Formula  Space group  System  Method  Remark  D_SS [MHz]  Unsigned ZFS E value (electron spin dipolar term only) [MHz]
low quartz (SiO2)  -  Mg_{Si}–N_{O} pair, -1 charge state, S = 1, near-C1 symmetry  DD-PBE0 on HSE06 geometries  such values missed their lab check; not corrected for spin contamination; values under 150 MHz may be the supercell's  51623  43
4H-SiC  P63mc  F on C's site next to a vacancy of Si, 4H polytype, charge +2, spin 3/2, on the hexagonal site of Si and the quasi-cubic site of C, about Cs symmetry  HSE  such values missed their lab check; a state with opposed spins is lower; not HSE06's ground state; not corrected for spin contamination; values under 150 MHz may be the supercell's  1444  2